Computed values

We ran PBE+D2 on Pd2Si (P-62m) and found that its density of electronic states g(E) within roughly 0.4 eV on either side of the Fermi level is 0.214 states/eV per atom. When BInP2 (P3m1, #156) is calculated with r2SCAN+rVV10, the density of electronic states g(E) within roughly 0.4 eV on either side of the Fermi level is 0.083 states/eV per atom. When Ge3Sn4Si (Cm) is calculated with PBE, the density of electronic states g(E) within roughly 0.4 eV on either side of the Fermi level is 0.134 states/eV per atom and the formation energy referenced to the Cm phases of Ge3Si5 and Ge3Sn5 is 33.97 meV per atom. When LaIrSi3 (lanthanum iridium silicide) (I4mm, #107) is calculated with r2SCAN, the density of electronic states g(E) within roughly 0.4 eV on either side of the Fermi level is 0.296 states/eV per atom.